Calculated properties

At the PBEsol level, Zr3Au6Fe2Co (C2/m) (on the lattice of Zr3Ir6Fe2Co) shows a density of states within about 0.4 eV of the Fermi level of 0.550 states/eV per atom.

At the PBEsol level, Ti₂NbW₃N₆ (R3, No. 146) shows a density of states within about 0.4 eV of the Fermi level of 0.324 states/eV per atom, a shear modulus (Hill average) of 228.4 GPa, a Young's modulus (Hill average) of 565.1 GPa, an elastic constant C11 of 573.8 GPa, an elastic constant C12 of 250.4 GPa and an elastic constant C13 of 188.4 GPa.

At the PBEsol level, Mg₂InSc₃Cu₆ (Immm, No. 71) shows a density of states within about 0.4 eV of the Fermi level of 0.555 states/eV per atom, a shear modulus (Hill average) of 44.18 GPa, a Young's modulus (Hill average) of 114.9 GPa, a highest zone-centre vibration of the computed cell of 285.0 cm⁻¹, an energy of mixing from MgScCu2 and InScCu2 in the Fm-3m structure of 2.356 meV/atom and a Poisson's ratio (Hill average) of 0.300.

At the HSE12s level, copper germanium sulfide (Cu₂GeS₃) (P31m, No. 157) (cell parameters taken from Cu₂GeSe₃) (remark: doubtful: a control may not isolate what it is meant to, or may not be quite as described) shows a density of states within about 0.4 eV of the Fermi level of 0.240 states/eV per atom.

According to PBEsol, ScNi₃B₂ (P6/mmm, No. 191) has a density of states within about 0.4 eV of the Fermi level of 0.590 states/eV per atom and a highest zone-centre vibration of the computed cell of 684.7 cm⁻¹.

At the rVV10 level, Zr₃Se₂ (I4/mmm, No. 139) shows a density of states within about 0.4 eV of the Fermi level of 0.587 states/eV per atom.

According to HSE12, ordered Ba₀.₅Sr₀.₅In₀.₅Ga₀.₅Al (Imm2, No. 44) has a density of states within about 0.4 eV of the Fermi level of 0.199 states/eV per atom and an energy of mixing from BaSrGa2Al2 and BaSrIn2Al2 in the P4mm structure of 6.061 meV/atom.

According to HSE06, Nb3Mn2Pd (P4/mmm) has a density of states within about 0.4 eV of the Fermi level of 0.432 states/eV per atom.

According to rev-vdW-DF2, HfZr2Cu (P4/mmm) has a density of states within about 0.4 eV of the Fermi level of 0.917 states/eV per atom.

At the OFR2 level, HfGe (Pnma, No. 62) shows a density of states within about 0.4 eV of the Fermi level of 0.275 states/eV per atom.

At the SG4 level, InGa2P2Sb (Cm) shows a density of states within about 0.4 eV of the Fermi level of 0.080 states/eV per atom.

According to rSCAN, Hf₅FeS₆ (P-31m, No. 162) (remark: not the ground state) has a density of states within about 0.4 eV of the Fermi level of 0.423 states/eV per atom, a spin polarisation near the Fermi level of 6.42 % and a largest spin moment on one atom of 3.076 μB.

At the HSE06 level, CaPd₂Sn (C2/m, No. 12) shows a density of states within about 0.4 eV of the Fermi level of 0.400 states/eV per atom.

According to r²SCAN+rVV10, NbCuNi₆ (Cmmm, No. 65) has a density of states within about 0.4 eV of the Fermi level of 1.164 states/eV per atom and an energy of mixing from NbNi3 and CuNi3 in the I4/mmm structure of 69.45 meV/atom.

According to PBEsol+SOC, delta-hafnium nitride has a density of states within about 0.4 eV of the Fermi level of 0.291 states/eV per atom.

At the PBEsol level, La₂PdIrIn₄ (Amm2, No. 38) shows a density of states within about 0.4 eV of the Fermi level of 0.583 states/eV per atom, a shear modulus (Hill average) of 29.33 GPa, a Young's modulus (Hill average) of 79.19 GPa, a highest zone-centre vibration of the computed cell of 156.1 cm⁻¹, an energy of mixing from LaIrIn2 and LaPdIn2 in the Cmcm structure of 5.723 meV/atom and a Poisson's ratio (Hill average) of 0.350.

According to HSE06, Sr8RuIr3 (Pm-3m) has a density of states within about 0.4 eV of the Fermi level of 0.602 states/eV per atom.

According to r²SCAN+SOC, ordered ZrAgAl₀.₅Ga₀.₅ (P-6m2, No. 187) has a density of states within about 0.4 eV of the Fermi level of 0.583 states/eV per atom.

At the r²SCAN level, ZrSnSe₂Te₂ (Pm, No. 6) shows a density of states within about 0.4 eV of the Fermi level of 0.274 states/eV per atom.

According to PBEsol, TaRh3 (R-3m) has a density of states within about 0.4 eV of the Fermi level of 0.582 states/eV per atom.

According to MS-B86bl, BaIn₃Bi (Fmm2, No. 42) has a density of states within about 0.4 eV of the Fermi level of 0.430 states/eV per atom.

At the WC level, rock-salt vanadium nitride shows a density of states within about 0.4 eV of the Fermi level of 0.832 states/eV per atom.

At the LDA level, NiAu₃ (C2/m, No. 12) shows a density of states within about 0.4 eV of the Fermi level of 0.848 states/eV per atom.

According to HISS+SOC, YLuRu₄Ge₂Si₂ (Amm2, No. 38) has a density of states within about 0.4 eV of the Fermi level of 0.312 states/eV per atom and an energy of mixing from YRu2GeSi and LuRu2GeSi in the I4mm structure of 0.791 meV/atom.